According to hybrid DFT (HSE06), a (010)-oriented Co₂PtNi₃ surface [Amm2, No. 38] (d_slab = 3.9 Å) (remark: doubtful: the run may have ended in a false, metastable or unconverged electronic or spin state) has a net magnetization of 1.22 μ_B/atom.

At the EV93 level, a (001)-oriented MnGeO₃ surface [C2/c, No. 15] (d_slab = 10.3 Å) (remark: not the ground state) shows a net magnetization of 1.00 μ_B/atom.

According to r2SCAN+rVV10, a (100)-oriented VBiO₃ surface [Pnma, No. 62] (d_slab = 5.6 Å) has a net magnetization of 0.20 μ_B/atom.

At the hybrid DFT (HSE06) level, Sr2FeAuO6 [R-3] (remark: not the ground state) shows a net magnetization of 0.50 μ_B/atom.